bare TiN(100), reaction [CH3S]* + MoCl5 → Cl* + [CH3S]MoCl4 at a full inhibitor layer of methanethiol (bound by MeSH → CH3S* + ½ H2; 6.2 per nm²), 1.78 nm² cell / rev-vdW-DF2//r2SCAN+rVV10 (remark: not checked against measurements; other bonds change too) / energy of the separated products relative to the separated reactants: -0.31 eV
SrCu$_2$Sb$_2$ (space group #129), r2SCAN structure / HSE06 hybrid DFT / ρλ along the a axis at constant λ: 14.6 ×10⁻¹⁶ Ω m² / resistivity–mean free path product for transport along c, constant-λ approximation: 56.9 ×10⁻¹⁶ Ω m² / ρ×λ figure of merit (constant mean free path, from the isotropic average of the conductivity tensor): 19.4 ×10⁻¹⁶ Ω m²
monoclinic (P21/c) ZrO2 with V on 12.5% of the cation sites and N on 6.25% of the anion sites, stress-free, one quasi-random Zr28V4O60N4 cell / r2SCAN+rVV10 / N effective coordination number: 1.0 / average bond length l$_{av}$ of N: 1.654 angstrom
silicon (100) surface in the 2×1 reconstruction with one chlorine atom bonded to each dimer atom, surface Cl atom (bonded to Hf of the adsorbate; 3.2 Å above the adsorbate-free surface's top heavy atom) beside reacted HfI4 (split into ClHfI3 (with Cl from the slab, with no bond to the surface) and I (on Si)), coverage 0.85 per nm² / r2SCAN ΔSCF on r2SCAN+rVV10 geometries (remark: its lab check passed, but had no case like this; other products may be lower) / E$_B$(Cl 2p3/2) (adsorbate-free surface E$_{vac}$ = 0, calibrated to one experimental line): 204.78 eV
CH$_3$(a) → CH$_2$(a) + H(a) on the Mo(111) facet / optB88-vdW//rev-vdW-DF2 (remark: the same calculation in rev-vdW-DF2 missed its lab check) / activation barrier relative to the adsorbed reactant: 0.77 eV
gas-phase reaction SiHMe(OEt)2 → Si(OEt)2 + CH4 / ωB97M(2)//PBE0-D3(BJ) / enthalpy of reaction at 298 K: 124.5 kJ mol⁻¹
α-cristobalite SiO2(101) with 4.9 single silanols per nm², reaction O-Hf(MeCp)2(OMe)* + H2O → O-Hf(MeCp)(OH)(OMe)* + MeCpH (co-reactant's ligand exchange; following O-H* + Hf(MeCp)2Me(OMe) → O-Hf(MeCp)2(OMe)* + CH4; the grafted Hf is bonded to one O of the surface), 1.63 nm² cell / transition-state theory on HSE06-D3(BJ)//r2SCAN+rVV10 (remark: r2SCAN+rVV10 missed its lab check on barriers; a higher saddle may lie on the way) / log10 of the reaction rate per free site in s⁻¹ from the gas at 1 Torr and 100 °C: -4.5 / log10 of the reaction rate per free site in s⁻¹ from the gas at 1 Torr and 200 °C: -3.1 / log10 of the reaction rate per free site in s⁻¹ from the gas at 1 Torr and 300 °C: -2.1 / log10 of the reaction rate per free site in s⁻¹ from the gas at 1 Torr and 400 °C: -1.4 / lg(k/s⁻¹), adsorbed state → TS, at 100 °C: -2.6 / lg(k/s⁻¹), adsorbed state → TS, at 200 °C: 0.7
TaBr* dissociation to Ta* and Br* on the Si-terminated TaSi$_2$(10$\bar{1}$2) surface / RPBE//rev-vdW-DF2 / activation barrier relative to the adsorbed reactant: 1.61 eV